First-principles data

Task: estimate the harmonic transition-state theory on rev-vdW-DF2 result for the reaction chd* → cyclo[CH2CHCHCHCHCH]* + H* on Ru(0001) precovered with 3.1 Me-amd per nm² (1.59 nm² cell, Me-amd: N,N'-dimethylacetamidinate, chd: 1,3-cyclohexadiene) (remark: this method missed its lab check on clean surfaces' barriers; any barrier to entering the layer is left out; may be too fast, as any rise to the separated fragments isn't counted).
Answer: log10 of the reactive uptake coefficient at 300 °C, excluding site blocking by the layer -6.9

Q: What does harmonic transition-state theory on rev-vdW-DF2 give for the reaction Ir(EtCp)(chd)* → Ir(cyclo[CH2CHCHCHCHCH])(EtCp)* + H* on Ir(111) precovered with 3.7 NH per nm² (1.61 nm² cell, chd: 1,3-cyclohexadiene) (remark: this method missed its lab check on clean surfaces' barriers; the layer has a lower arrangement that the search missed; the search may have missed a lower arrangement of the layer; any barrier to entering the layer is left out; may be too fast, as any rise to the separated fragments isn't counted)?
A: The log10 of the reactive uptake coefficient at 300 °C, excluding site blocking by the layer is -4.6.